crystal  space group  case  method  remark  result
TaWReS₆  Cm, monoclinic  free-standing 2D crystal, 1 ML  LDA  -  electron affinity 4.7 eV
WCrO₄  Cmmm, orthorhombic  Sb atom occupying a W lattice site (Sb_{W}), 1 of 4 replaced  r²SCAN  not the ground state  largest spin moment on one atom 2.591 μB
CsLaCdTe3  Cmcm  neutral La-on-Cd antisite, 36-atom cell  HSE06  -  mean outward shift of the defect site's first shell of neighbours 0.227 Å; largest shift of a host atom 0.338 Å
Zr₂Ta₃Ge₄ (010)  P2₁/c, monoclinic  13.9 Å thick film  BEEF-vdW  doubtful: it includes the strain energy of another functional's geometry  surface energy 2.1 J/m2
Y₂ScIn₂  P4/mbm, tetragonal  -  MACE-MPA-0 (machine-learned potential)  -  bulk modulus 54 GPa
Hf3SnS8  R-3m  -  PET-MAD-S 1.6 (machine-learned potential)  -  formation energy -1.5 eV/atom
ScTe2  Immm  -  HISS  -  density of states within about 0.2 eV of the Fermi level 0.249 states/eV per atom
Ti₂Pt₃S₅Se₅  P1, triclinic  -  TM  -  calculated widest gap near the Fermi level 0.221 eV; calculated gap between filled and empty levels 0.221 eV
ZrNbCu2Si4  P4mm  -  TM  -  density of states within about 0.4 eV of the Fermi level 0.218 states/eV per atom
Au₅Ag₃In₆Sn₂  Pmm2, orthorhombic  neutral vacant In site (Va_{In}) (site 2 of 4), 32-atom supercell, elemental reference states  r²SCAN  -  formation energy 0.9 eV
ZrSn₃S₇Se  Pm, monoclinic  -  LDA  without LO-TO splitting  highest zone-center phonon frequency 338 cm-1
KSeO4  P-1  -  r²SCAN  -  density 2.960 g/cm³; mean distance to the nearest neighbour 1.779 Å; lattice constant a 5.247 Å; lattice constant b 5.953 Å; lattice constant c 7.127 Å; mean distance from Se to its 3 nearest neighbours 1.624 Å